Simulation summary

According to PBEsol, TiN (112) (Fm-3m) (unreconstructed, vicinal to N-ended (111), lowest-energy edge termination in PBEsol at midway chemical potentials, whose least coordinated atom is N with 3 neighbours, with 0.33 fewer N atoms per period than the crystal and its terraces would have) (remark: not checked against measurements) has a surface energy per unit area (chemical potentials midway between the pure elements' limits) of 3.02 J m-2.
At the r2SCAN+rVV10 level, a freestanding HfO2 membrane with (001) faces and 6 cation layers, derived from the monoclinic P21/c polymorph (with 3 H2O taken up on each face per 26 Å² cell) (remark: this method missed its lab check) shows a surface energy per unit area (mean of both faces, relative to the crystal and free H2O at 0 K) of -0.50 J m-2 and a ΔE per adsorbed H2O with respect to the clean film (negative when adsorption is favored) of -1.390 eV.
According to r2SCAN+rVV10, a freestanding ZrO2 membrane with (010) faces and 6 cation layers, derived from the antipolar orthorhombic Pbca polymorph (indexed on a 10.1 × 5.3 × 5.1 Å cell, in-plane lattice relaxed, with areas as cut, bare) (remark: not checked against measurements) has a surface energy per unit area (mean of both faces) of 1.94 J m-2, a total energy relative to the bulk m-phase (P21/c) of 537.0 meV per cation, an E_rel of the parent crystal (reference: bulk monoclinic P21/c) of 21.0 meV per cation and a size of the vacuum-level shift from one face to the other of 0.00 eV.
According to HSE06 on r2SCAN+rVV10 geometries, an unsupported (100) nanosheet comprising 4 cationic layers of orthorhombic Pca21-Hf0.5Zr0.5O2 (polar axis c, Hf and Zr in alternate planes, with 2 × (O replaced by 2 F) on each face per 26 Å² cell) (remark: not checked against measurements) has a surface energy per unit area (mean of both faces, relative to the crystal and free HF and H2O at 0 K) of -1.09 J m-2, an E − E_ref (ref.: bulk monoclinic P21/c with isolated HF and H2O at 0 K) of -368.1 meV per cation, an E_rel of the parent crystal (reference: bulk monoclinic P21/c) of 66.5 meV per cation, a reaction energy ΔEr of the pristine film with HF, releasing H2O, per O replaced by 2 F (negative if favourable) of -1.990 eV, an electron potential energy in vacuum outside the positive polar surface minus that outside the negative one of -0.06 eV and a change in ionization potential relative to the bare film (from the bulk VBM, averaged over both surfaces) of 1.74 eV.
At the one-shot HSE06 on r2SCAN+rVV10 orbitals and geometries level, an unsupported ultrathin film of alpha-phase Al2O3 (corundum, R-3c) consisting of 10 cation layers parallel to (11-20) (indexed on a 4.8 × 4.8 × 13.0 Å cell, bare) (remark: not checked against measurements) shows a surface energy per unit area (mean of both faces) of 2.12 J m-2 and an energy relative to the bulk α (corundum, R-3c) phase of 235.7 meV per cation.
According to r2SCAN on r2SCAN+rVV10 geometries, an isolated slab of 10 cation layers cleaved from bulk rutile GeO2 (P42/mnm) along the (001) plane (bare) (remark: not checked against measurements) has a surface energy per unit area (mean of both faces) of 2.30 J m-2, an excess energy over the rutile-type (P42/mnm) bulk crystal of 557.5 meV per cation and a size of the vacuum-level shift from one face to the other of 0.01 eV.
At the rev-vdW-DF2 level, the (310) surface of CuAl2 (I4/mcm) (outer planes as cut: Al/Al/Al/Al at depths of 0.0/0.1/1.3/1.4 Å, axes: 6.0 × 6.0 × 4.9 Å) (remark: not checked against measurements) shows a surface energy per unit area (at mid-range chemical potentials) of 1.26 J m-2, a surface energy per unit area (Al-poor limit) of 1.28 J m-2 and a surface energy per unit area (Al-rich limit) of 1.24 J m-2.
At the r2SCAN on r2SCAN+rVV10 geometries level, a free-standing (10-10) film of 6 cation layers cut from wurtzite (P63mc) ZnO (at -2% biaxial strain, bare) (remark: not checked against measurements) shows a surface energy per unit area (mean of both faces, relative to the equally strained crystal) of 1.22 J m-2, an energy relative to the bulk wurtzite (P63mc) phase without strain of 219.2 meV per cation, an energy of the equally strained crystal that it was cut from relative to the bulk wurtzite (P63mc) phase without strain of 13.9 meV per cation and a size of the vacuum-level shift from one face to the other of 0.02 eV.
At the LDA on rescaled PBEsol geometries level, the (557) surface of Pt (Fm-3m) (unreconstructed, vicinal to (111)) (remark: not checked against measurements) shows a surface energy per unit area of 2.13 J m-2. Experimentally, Pt (Fm-3m) has a mean surface energy of 2.28 J/m² (solid at melting point).
According to LDA on rescaled PBEsol geometries, Rh (501) (Fm-3m) (unreconstructed, vicinal to (100)) (remark: not checked against measurements) has a surface energy per unit area of 3.21 J m-2.
According to r2SCAN+rVV10//rev-vdW-DF2, VAl3 (211) (I4/mmm) (outer planes as cut: V/Al/Al/Al at depths of 0.0/0.4/0.8/1.2 Å, axes: 3.8 × 3.8 × 8.3 Å) (remark: not checked against measurements) has a surface energy per unit area (at mid-range chemical potentials) of 2.45 J m-2.
According to rev-vdW-DF2, CuAl (310) (C2/m) (outer planes as cut: Cu/Cu/Al/Cu at depths of 0.0/0.3/0.5/0.8 Å, axes: 12.1 × 4.1 × 6.9 Å) (remark: not checked against measurements) has a surface energy per unit area (at mid-range chemical potentials) of 1.79 J m-2, a surface energy per unit area (Al-poor limit) of 1.75 J m-2 and a surface energy per unit area (Al-rich limit) of 1.83 J m-2.
At the r2SCAN+rVV10 level, an isolated slab of 4 cation layers cleaved from bulk rutile TiO2 (P42/mnm) along the (110) plane (2×1 cell, with 4 HF taken up on each face per 38 Å² cell) (remark: not checked against measurements) shows a surface energy per unit area (mean of both faces, relative to the crystal and free HF at 0 K) of -0.91 J m-2 and a ΔE per adsorbed HF with respect to the clean film (negative when adsorption is favored) of -1.043 eV.
According to r2SCAN on r2SCAN+rVV10 geometries, an unsupported (100) thin film of β-phase (C2/m) Ga2O3 with a thickness of 6 cation layers (indexed on a 12.2 × 3.0 × 5.8 Å cell, in-plane lattice relaxed, with areas as cut, bare) (remark: not checked against measurements) has a surface energy per unit area (mean of both faces) of 0.65 J m-2, an energy relative to the bulk β (C2/m) phase of 120.3 meV per cation and a size of the vacuum-level shift from one face to the other of 0.00 eV.
According to optB88-vdW//rev-vdW-DF2, CoSi (310) (P2_13) (outer planes as cut: Si/Co/Si/Co at depths of 0.0/0.1/0.4/0.6 Å) (remark: not checked against measurements) has a surface energy per unit area of 2.38 J m-2.
According to RPBE on rescaled PBEsol geometries, Al (354) (Fm-3m) (unreconstructed, vicinal to (111)) (remark: not checked against measurements) has a surface energy per unit area of 0.85 J m-2. Experiment gives Al (fcc, Fm-3m) a mean surface energy of 1.169 J/m² (polycrystal, ultrasonic measurement).
According to RPBE on rescaled PBEsol geometries, the (301) surface of Mo (Im-3m) (unreconstructed, vicinal to (100)) (remark: not checked against measurements) has a surface energy per unit area of 2.94 J m-2. Experimentally, Mo (bcc, Im-3m) has a mean surface energy of 2.2 J/m².
At the r2SCAN+rVV10 on rescaled PBEsol geometries level, the aluminum-terminated (100) face of NiAl (Pm-3m) (unreconstructed) (remark: not checked against measurements) shows a surface energy per unit area (chemical potentials midway between the pure elements' limits) of 2.36 J m-2.
According to rev-vdW-DF2, ScSi (010) (Cmcm) (outer planes as cut: Sc/Si/Si/Sc at depths of 0.0/0.6/2.2/2.7 Å, axes: 4.0 × 9.9 × 3.7 Å) (remark: not checked against measurements) has a surface energy per unit area of 1.35 J m-2.
According to PBEsol on r2SCAN+rVV10 geometries, a free-standing (100) film of 3 cation layers cut from body-centred tetragonal (P42/mnm) GaN (indexed on a 5.5 × 5.5 × 3.2 Å cell, bare) (remark: not checked against measurements) has a surface energy per unit area (mean of both faces) of 1.19 J m-2, a ΔE vs. bulk WZ (P63mc) of 543.9 meV per cation, an energy of the crystal that it was cut from relative to the bulk wurtzite (P63mc) phase of 114.1 meV per cation and a size of the vacuum-level shift from one face to the other of 0.00 eV.
At the optB88-vdW//rev-vdW-DF2 level, HfSi (201) (Pnma) (outer planes as cut: HfSi/Si/Si/HfSi at depths of 0.0/0.6/0.9/1.6 Å, axes: 6.9 × 3.8 × 5.2 Å) (remark: not checked against measurements) shows a surface energy per unit area (at mid-range chemical potentials) of 2.54 J m-2.
According to rev-vdW-DF2, the (11-20) surface of VSi2 (P6222) (outer planes as cut: VSi2/V2Si2/Si2/VSi2 at depths of 0.0/1.1/1.2/2.3 Å) (remark: not checked against measurements) has a surface energy per unit area of 2.40 J m-2.
At the RPBE on rescaled PBEsol geometries level, the (221) surface of Ir (Fm-3m) (unreconstructed, vicinal to (111)) (remark: not checked against measurements) shows a surface energy per unit area of 2.36 J m-2.